| crystal | space group | functional | result |
|---|---|---|---|
| orthorhombic CoCrSe₂ | Pmm2, #25 | r2SCAN + spin-orbit coupling | orbital moment of Cr for a-axis magnetisation 0.004 Bohr magnetons; orbital moment μ_L of Cr for b-axis magnetisation 0.003 Bohr magnetons |
| tetragonal MnBe₁₂ | I4/mmm, #139 | r2SCAN + spin-orbit coupling | orbital moment of Mn for c-axis magnetisation 0.010 Bohr magnetons; orbital moment of Mn for a-axis magnetisation 0.015 Bohr magnetons |
| MnScAlS4 | Imma | r2SCAN + spin-orbit coupling | orbital moment μ_L of Mn for b-axis magnetisation 0.005 Bohr magnetons; orbital moment of Mn for c-axis magnetisation 0.005 Bohr magnetons |
| tetragonal ZrCo₂Ga₅ | I4/mmm, #139 | r2SCAN + spin-orbit coupling | orbital moment of Zr for c-axis magnetisation 0.002 Bohr magnetons; orbital moment of Co for c-axis magnetisation 0.019 Bohr magnetons; orbital moment of Zr for a-axis magnetisation 0.000 Bohr magnetons; orbital moment of Co for a-axis magnetisation 0.018 Bohr magnetons |
| monoclinic Co₅Ni | Cm, #8 | r2SCAN + spin-orbit coupling | Ni orbital moment for magnetization along [1 0 −0.22] 0.046 Bohr magnetons; orbital magnetic moment of nickel with spins along [104] 0.047 Bohr magnetons |
| tetragonal Co₄Al₃Si | P4/mmm, #123 | r2SCAN + spin-orbit coupling | orbital moment of Si for c-axis magnetisation -0.003 Bohr magnetons; orbital moment of Si for a-axis magnetisation -0.002 Bohr magnetons |
| monoclinic Fe₂Pd₆Au | C2/m, #12 | r2SCAN + spin-orbit coupling | orbital moment μ_L of Fe for b-axis magnetisation 0.065 Bohr magnetons; Fe orbital moment for magnetization along [1 0 −0.61] 0.063 Bohr magnetons; Au orbital moment for magnetization along [1 0 −0.61] 0.029 Bohr magnetons |
| Ti3Fe8Al | R3m | r2SCAN + spin-orbit coupling | orbital moment of Al for c-axis magnetisation -0.002 Bohr magnetons; orbital moment of Al for a-axis magnetisation -0.003 Bohr magnetons |
| monoclinic LaMnOSe₂ | C2/m, #12 | r2SCAN + spin-orbit coupling | orbital magnetic moment of lanthanum with spins along [301] -0.002 Bohr magnetons; orbital moment μ_L of La for b-axis magnetisation -0.002 Bohr magnetons |
| CoIr | C2/m | r2SCAN + spin-orbit coupling | Co orbital moment for magnetization along [0.13 0 1] 0.086 Bohr magnetons; Ir orbital moment for magnetization along [0.13 0 1] 0.025 Bohr magnetons; Co orbital moment for magnetization along [1 0 −0.13] 0.068 Bohr magnetons; Ir orbital moment for magnetization along [1 0 −0.13] 0.020 Bohr magnetons |
| monoclinic MnGa₂Br₆ | C2/c, #15 | r2SCAN + spin-orbit coupling | orbital moment μ_L of Mn for b-axis magnetisation 0.015 Bohr magnetons; Mn orbital moment for magnetization along [1 0 0.31] 0.012 Bohr magnetons |
| MnZnGa | Cmcm | r2SCAN + spin-orbit coupling | Mn orbital moment for magnetization along [0 1 0.03] 0.012 Bohr magnetons; orbital moment of Mn for a-axis magnetisation 0.008 Bohr magnetons |
| TiFeIn5 | P4/mmm | r2SCAN + spin-orbit coupling | orbital moment of Ti for c-axis magnetisation -0.015 Bohr magnetons; orbital moment of Ti for a-axis magnetisation -0.017 Bohr magnetons |
| MnFe2PtN | P4/mmm | r2SCAN + spin-orbit coupling | orbital moment of Mn for c-axis magnetisation 0.032 Bohr magnetons; orbital moment of Fe for c-axis magnetisation 0.068 Bohr magnetons; orbital moment of Mn for a-axis magnetisation 0.022 Bohr magnetons; orbital moment of Fe for a-axis magnetisation 0.081 Bohr magnetons |
| tetragonal FeCo₅ | P4/mmm, #123 | r2SCAN + spin-orbit coupling | orbital moment of Fe for c-axis magnetisation 0.056 Bohr magnetons; orbital moment of Fe for a-axis magnetisation 0.060 Bohr magnetons |
| Y2FeAl4Ge2 | I4/mmm | r2SCAN + spin-orbit coupling | orbital magnetic moment of iron with spins along [110] 0.038 Bohr magnetons; orbital magnetic moment of iron with spins along [1 1̄ 0] 0.037 Bohr magnetons |